compound  system  method  remark  result
gaseous PH(OMe)  name: hydrido(methoxo)phosphorus  binary-encounter-Bethe (BEB) theory on G0W0 levels//ωB97X-D3(BJ)  not checked against measurements  total electron ionization cross section at 10 eV 0.203 Å²; total electron ionization cross section at 12 eV 0.594 Å²; total electron ionization cross section at 15 eV 1.50 Å²; total electron ionization cross section at 20 eV 3.31 Å²; total electron ionization cross section at 30 eV 6.06 Å²; total electron ionization cross section at 50 eV 8.26 Å²
gaseous As(OH)(OiPr)2  name: hydroxydiisopropoxyarsine  binary-encounter-Bethe (BEB) theory on Hartree-Fock orbitals with an ωB97M-V threshold  not checked against measurements  total electron ionization cross section at 10 eV 0.0398 Å²; total electron ionization cross section at 12 eV 0.304 Å²; total electron ionization cross section at 15 eV 1.61 Å²; total electron ionization cross section at 20 eV 6.15 Å²; total electron ionization cross section at 30 eV 13.7 Å²; total electron ionization cross section at 50 eV 20.6 Å²
gaseous GaMe2(SMe)  name: (methanethiolato)dimethylgallium  binary-encounter-Bethe (BEB) theory on G0W0 levels//ωB97X-D3(BJ)  not checked against measurements  total electron ionization cross section at 10 eV 0.261 Å²; total electron ionization cross section at 12 eV 1.22 Å²; total electron ionization cross section at 15 eV 3.11 Å²; total electron ionization cross section at 20 eV 7.14 Å²; total electron ionization cross section at 30 eV 12.5 Å²; total electron ionization cross section at 50 eV 16.4 Å²
gaseous TiMeF2  name: difluoro(methyl)titanium  binary-encounter-Bethe (BEB) theory on Hartree-Fock orbitals with an ωB97M-V threshold  not checked against measurements  total electron ionization cross section at 10 eV 0.0451 Å²; total electron ionization cross section at 12 eV 0.226 Å²
gaseous SiFCl2  name: dichlorofluorosilyl radical  binary-encounter-Bethe (BEB) theory on G0W0 levels//ωB97X-D3(BJ)  not checked against measurements  total electron ionization cross section at 10 eV 0.0154 Å²; total electron ionization cross section at 12 eV 0.179 Å²; total electron ionization cross section at 15 eV 1.09 Å²; total electron ionization cross section at 20 eV 3.36 Å²; total electron ionization cross section at 30 eV 6.71 Å²; total electron ionization cross section at 50 eV 9.54 Å²
gaseous RhBr(CO)  name: bromo(carbonyl)rhodium  binary-encounter-Bethe (BEB) theory on G0W0 levels//ωB97X-D3(BJ)  not checked against measurements  total electron ionization cross section at 10 eV 0.217 Å²; total electron ionization cross section at 12 eV 1.22 Å²; total electron ionization cross section at 15 eV 3.22 Å²; total electron ionization cross section at 20 eV 6.03 Å²; total electron ionization cross section at 30 eV 9.87 Å²; total electron ionization cross section at 50 eV 12.8 Å²
gaseous LaO(OH)  name: hydroxooxolanthanum  binary-encounter-Bethe (BEB) theory on G0W0 levels//ωB97X-D3(BJ)  not checked against measurements  total electron ionization cross section at 10 eV 0.503 Å²; total electron ionization cross section at 12 eV 1.60 Å²; total electron ionization cross section at 15 eV 3.16 Å²; total electron ionization cross section at 20 eV 5.26 Å²; total electron ionization cross section at 30 eV 7.95 Å²; total electron ionization cross section at 50 eV 10.4 Å²
gaseous Si(NMe2)3(OiPr)  name: tris(dimethylamino)(isopropoxy)silane  binary-encounter-Bethe (BEB) theory on G0W0 levels//ωB97X-D3(BJ)  not checked against measurements  total electron ionization cross section at 10 eV 0.759 Å²; total electron ionization cross section at 12 eV 1.95 Å²; total electron ionization cross section at 15 eV 5.43 Å²; total electron ionization cross section at 20 eV 14.1 Å²; total electron ionization cross section at 30 eV 26.9 Å²; total electron ionization cross section at 50 eV 37.5 Å²
gaseous IrS2  name: iridium disulfide  binary-encounter-Bethe (BEB) theory on Hartree-Fock orbitals with an ωB97M-V threshold  not checked against measurements; spin-contaminated  total electron ionization cross section at 10 eV 0.109 Å²
gaseous SiMe3(OiPr)  name: isopropoxytrimethylsilane  binary-encounter-Bethe (BEB) theory on G0W0 levels//ωB97X-D3(BJ)  not checked against measurements  total electron ionization cross section at 10 eV 0.00528 Å²; total electron ionization cross section at 12 eV 0.461 Å²; total electron ionization cross section at 15 eV 2.44 Å²; total electron ionization cross section at 20 eV 7.88 Å²; total electron ionization cross section at 30 eV 15.7 Å²; total electron ionization cross section at 50 eV 22.0 Å²
gaseous GaMeF  name: fluoro(methyl)gallium  binary-encounter-Bethe (BEB) theory on G0W0 levels//ωB97X-D3(BJ)  not checked against measurements  total electron ionization cross section at 10 eV 0.157 Å²; total electron ionization cross section at 12 eV 0.361 Å²; total electron ionization cross section at 15 eV 0.901 Å²; total electron ionization cross section at 20 eV 2.48 Å²; total electron ionization cross section at 30 eV 4.72 Å²; total electron ionization cross section at 50 eV 6.79 Å²
gaseous TaO(NH2)3  name: triamidooxotantalum  binary-encounter-Bethe (BEB) theory on G0W0 levels//ωB97X-D3(BJ)  not checked against measurements  total electron ionization cross section at 10 eV 0.0966 Å²; total electron ionization cross section at 12 eV 0.811 Å²; total electron ionization cross section at 15 eV 2.60 Å²; total electron ionization cross section at 20 eV 5.85 Å²; total electron ionization cross section at 30 eV 10.3 Å²; total electron ionization cross section at 50 eV 14.1 Å²